Simulation summary

bare Cu(111), reaction Cu(hfac)2 → Cu(hfac)* + hfac* (Cu(hfac)2 = bis(hexafluoroacetylacetonato)copper) at a full inhibitor layer of aniline (bound by aniline → C6H6N* + ½ H2; 5.4 per nm²), less one molecule per cell,, 1.48 nm² cell, gas at 10 Pa / transition-state theory on optB88-vdW//r²SCAN+rVV10 (remark: not checked against measurements; a lower path may exist; crowded by its periodic images; from a constrained structure, not a true saddle; other bonds change too; with estimated vibrations) / log10 of the surface reaction rate constant relative to the adsorbed state, k in s⁻¹, T = 250 °C -36.1
bare W(110), reaction C2H5S* + H2O → C2H6S + OH* at a full inhibitor layer of diethyl sulfide (bound by Et2S → C2H5S* + C2H5*; 2.7 per nm²), 1.48 nm² cell / r²SCAN+rVV10 (remark: the reference surface relaxed to a lower form) / d_TS(H–S) of the bond formed in the reaction 1.53 Å / d_TS(O–H) of the bond cleaved in the reaction 1.34 Å / smallest of the 3 scissile sulfur–tungsten bond distances at the transition state 2.47 Å / longest of the 3 scissile S–W bond lengths in the TS geometry 3.22 Å / lower bound on the imaginary frequency along the reaction coordinate at the transition state 875 cm-1 / zero-point correction to the TS energy referenced to the separated reactants -0.03 eV
a-MoO3 with 4.1 OH/nm² (Mo native oxide model), reaction O-H* + Ru(tmm)(CO)3 → O-Ru(CO)3(tmm·H)* (Ru(tmm)(CO)3 = tricarbonyl(trimethylenemethane)ruthenium) at a full inhibitor layer of butanethiol (bound by BuSH + OH* → C4H9S* + H2O; 4.1 per nm²), less one molecule per cell,, lateral cell area: 1.46 nm² / r²SCAN+rVV10 (remark: not checked against measurements; one patch of a glass that a learned potential made) / reaction energy with the products still adsorbed, referenced to the separated reactants -0.57 eV
a-HfO2 with an OH site density of 6.7 sites/nm², reaction O-H* + Hf(NMe2)4 → O-Hf(NMe2)3* + HNMe2 (Hf(NMe2)4 = tetrakis(dimethylamido)hafnium) at a full inhibitor layer of benzotriazole (bound by benzotriazole + OH* → C6H4N3* + H2O; 4.2 per nm²), less one molecule per cell,, lateral cell area: 1.19 nm² / r²SCAN+rVV10 (remark: a surface atom is drawn up, over an unknown barrier; an unconfirmed saddle; one patch of a glass that a learned potential made) / Bader charge of the reacting O atom at the transition state -1.33 e / Bader charge of the reacting H atom at the transition state 0.57 e / Bader charge of the reacting Hf atom at the transition state 2.51 e / Bader charge of the reacting N atom at the transition state -1.24 e
clean TiN(100) surface, reaction [CHO2]* + Mo(CO)6 → [CHO2]Mo(CO)5* + CO at a full inhibitor layer of HCOOH (bound by HCOOH → CHO2* + ½ H2; 5.6 per nm²), lateral cell area: 1.78 nm² / rev-vdW-DF2//r²SCAN+rVV10 (remark: not checked against measurements; from a constrained structure, not a true saddle) / ΔE_TS (vs. separated reactants) 1.65 eV
Ru (0001), bare, reaction SiH2(NEt2)2 → SiH(NEt2)2* + H* (SiH2(NEt2)2 = bis(diethylamino)silane) at a full inhibitor layer of butanethiol (bound by BuSH → C4H9S* + ½ H2; 5.7 per nm²), less one molecule per cell,, A = 1.57 nm², P = 10 Pa / transition-state theory on r²SCAN+rVV10 (remark: not checked against measurements; an unconfirmed saddle; with estimated vibrations) / Arrhenius activation energy E_a with the adsorbed state as initial state, T = 250 °C 0.79 eV / log10 of the frequency factor for reaction of the adsorbed molecule in s⁻¹ at 250 °C 11.4 / log10 of the surface reaction rate constant relative to the adsorbed state, k in s⁻¹, T = 250 °C 3.8 / log10 of the back-reaction rate constant in s⁻¹ at 250 °C 10.7 / log10 of the reaction probability at 250 °C -10.1
a-SiO2 with an OH site density of 4.1 sites/nm², (1-ethyl-1,4-cyclohexadiene)(ethylbenzene)ruthenium adsorbed on a full inhibitor layer of trimethoxy(propyl)silane (bound by Si(nPr)(OMe)3 + H* → SiC5H13O2* + CH4O; 2.8 per nm²), A = 1.45 nm², P = 10 Pa / transition-state theory on optB88-vdW//r²SCAN+rVV10 (remark: not checked against measurements; one patch of a glass that a learned potential made; the slab has a lower form; with estimated vibrations) / log10(θ) at adsorption-desorption equilibrium for the intact molecule, 250 °C, reactions ignored -6.9
Mo (110), bare, reaction HfCp2Me2 → Hf(C5H5)2Me* + Me* (HfCp2Me2 = bis(cyclopentadienyl)dimethylhafnium), lateral cell area: 1.12 nm² / optB88-vdW//r²SCAN+rVV10 (remark: not checked against measurements; other bonds change too) / reaction energy with the products still adsorbed, referenced to the separated reactants -1.77 eV